Computed values

With PET-MAD-S 1.6 (machine-learned potential), we obtain for a neutral Te vacancy in a sheet of TeSe2 (36-atom cell, Se-rich) a defect formation energy of 2.8 eV.
With LDA, we obtain for Vac(Ga)× (site 1 of 8) in ordered GaP₀.₆₂₅As₀.₃₇₅ (P1) (32-atom cell, from the pure elements) (remark: doubtful: it includes the strain energy of another functional's geometry) a defect formation energy of 4.3 eV.
With r2SCAN, we obtain for a neutral P vacancy (next to 4 B) in AlB2P2As (P21) (48-atom cell, from the pure elements) a defect formation energy of 4.8 eV.
Calculations on Vac(Rb)× (10-fold site) in CoRb₅TeO₂ (P4/mmm) (36-atom cell, from the pure elements) with r2SCAN+rVV10 yield a defect formation energy of 1.2 eV.
Calculations on Sr(Pt)× in PtIrSr₆ (P3̄1c) (32-atom cell, from the pure elements) with r2SCAN yield a defect formation energy of 3.4 eV.
With r2SCAN, we obtain for Mgᵢ× in Al₉Mg₅ (R3̄m) (56-atom cell, Mg-rich) a defect formation energy of 0.8 eV.
Calculations on Vac(Cu)× (next to 5 Al, 2 Cu and 3 Pt) in Al₄Cu₃Pt₂ (P2/m) (36-atom cell, from the pure elements) with r2SCAN+SOC (remark: doubtful: it includes the strain energy of another functional's geometry) yield a defect formation energy of 0.4 eV.
With HSE06, we obtain for As(Sb)× (next to 3 Al and 1 Ga) in Al₃Ga₃As₄Sb₂ (P3m1) (48-atom cell, from the pure elements) (remark: doubtful: it includes the strain energy of another functional's geometry) a defect formation energy of -0.9 eV.
With optB88-vdW, we obtain for Zn(Te)× (site 6 of 7) in ordered Cd₀.₁₂₅Zn₀.₈₇₅Se₀.₁₂₅Te₀.₈₇₅ (Pm) (32-atom cell, from the pure elements) (remark: doubtful: it includes the strain energy of another functional's geometry) a defect formation energy of 2.4 eV.
Calculations on Vac(O)× (next to 2 Cu) in Cu₂RuBa₃O₉ (P3̄m1) (30-atom cell, from the pure elements) with r2SCAN yield a defect formation energy of 0.4 eV.
Calculations on a neutral Gd-on-Pd antisite in GdPd2O4 (I41/a) (28-atom cell, from the pure elements) with HSE06 (remark: doubtful: it includes the strain energy of another functional's geometry) yield a defect formation energy of -6.2 eV.
Calculations on a neutral Cu vacancy in MgTiCu4In2 (P4/mmm) (32-atom cell, from the pure elements) with PBEsol yield a defect formation energy of 0.4 eV.
With PBEsol, we obtain for Vac(Co)× in CoFeP₄ (P2/m) (24-atom cell, from the pure elements) a defect formation energy of 3.6 eV.
Calculations on Oᵢ× in AuPd₃P₈ (R3̄) (24-atom cell, from the pure elements) with SevenNet-l3i5 (machine-learned potential) yield a defect formation energy of -0.3 eV.
Calculations on Arᵢ× in Mo₃Zr₂Si₄ (P2₁/c) (36-atom cell, from the pure elements) with PET-MAD-S 1.6 (machine-learned potential) yield a defect formation energy of 9.9 eV.
Calculations on a neutral Ag-on-Sc antisite in Sc2AgAl2 (P4/mbm) (30-atom cell, from the pure elements) with PBEsol yield a defect formation energy of 1.1 eV.
With r2SCAN, we obtain for Fᵢ× in Cd₆SSe₂Te₃ (C222) (24-atom cell, from the pure elements) a defect formation energy of -2.2 eV.
Calculations on a neutral In vacancy (next to 2 As, 1 P and 1 Sb) in In5P3AsSb (Cm) (30-atom cell, from the pure elements) with r2SCAN+D3(BJ) yield a defect formation energy of 2.6 eV.
Calculations on P(Ga)× (site 6 of 8) in ordered GaP₀.₂₅As₀.₇₅ (P3m1) (48-atom cell, from the pure elements) with r2SCAN+D3(BJ) (remark: doubtful: it includes the strain energy of another functional's geometry) yield a defect formation energy of 2.8 eV.
With PBEsol, we obtain for Va(Cr)× (site 1 of 3) in GaCr₃V₄ (P4/mmm) (32-atom cell, from the pure elements) a defect formation energy of 2.8 eV.
With GAM, we obtain for Vac(Sb)× in SnNi₂BaSb (P4/nmm) (30-atom cell, from the pure elements) (remark: doubtful: it includes the strain energy of another functional's geometry) a defect formation energy of 1.8 eV.
With LDA, we obtain for Vac(S)× (site 2 of 2) in Cu₂SrGeS₄ (P3₂21) (24-atom cell, from the pure elements) a defect formation energy of 2.4 eV.
Calculations on Taᵢ× in tantalum phosphide (I4₁md) (36-atom cell, Ta-rich) with LDA (remark: doubtful: it includes the strain energy of another functional's geometry) yield a defect formation energy of 5.8 eV.
Calculations on a neutral He interstitial in Ca2FeSbO6 (P21/c) (40-atom cell, from the pure elements) with HSE06 (remark: not the ground state) yield a defect formation energy of 1.8 eV.
With PET-OMat-S (machine-learned potential), we obtain for Ag(Pt)× (next to 4 Pt and 8 Zn) in Zn₂AgPt₃ (P4/mmm) (24-atom cell, from the pure elements) a defect formation energy of 0.7 eV.
With optB88-vdW, we obtain for Vac(Sc)× in Ru₃Ti₂Sc (P4/mmm) (54-atom cell, from the pure elements) (remark: doubtful: it includes the strain energy of another functional's geometry) a defect formation energy of 3.9 eV.
With BEEF-vdW, we obtain for Vac(O)× in manganese dioxide (Pnnm) (24-atom cell, O-rich) (remark: doubtful: it includes the strain energy of another functional's geometry) a defect formation energy of 2.6 eV.
Calculations on Asᵢ× in PdRuAs (F4̄3m) (48-atom cell, from the pure elements) with r2SCAN+D3(BJ)-ATM yield a defect formation energy of 1.5 eV.
With PET-MAD-S 1.6 (machine-learned potential), we obtain for Vac(Sr)× in IrLaCaSr₂ (P4/mmm) (30-atom cell, from the pure elements) a defect formation energy of 1.0 eV.
With PBEsol, we obtain for Al(In)× (site 1 of 2) in AlIn₂Sc₄N₇ (Imm2) (28-atom cell, from the pure elements) a defect formation energy of -2.8 eV.
With r2SCAN+rVV10, we obtain for Inᵢ× in ordered In₀.₇₅Ga₀.₂₅Se₀.₈₇₅S₀.₁₂₅ (P3m1) (48-atom cell, from the pure elements) a defect formation energy of 1.5 eV.
Calculations on a neutral Ca vacancy in Ca4RhPd3 (P4/mmm) (32-atom cell, from the pure elements) with r2SCAN (remark: doubtful) yield a defect formation energy of 3.0 eV.